Simulation summary

formula  system  functional  remark  ⁶⁷Zn NMR quadrupolar coupling parameter C_Q [MHz]
InGaZnO₄ (amorphous, low density, 5.24 g/cm³)  Zn atom (bonded to 5 O; to 4 O without the defect; 2.76 Å from the defect) at interstitial H (charge +1; as a hydroxyl; nearest metals Ga at 2.3 Å, Zn at 2.6 Å, Zn at 2.8 Å, Ga at 3.3 Å and In at 3.5 Å)  HSE06 on r2SCAN geometries  such values missed their lab check; a learned potential made the glass  9.0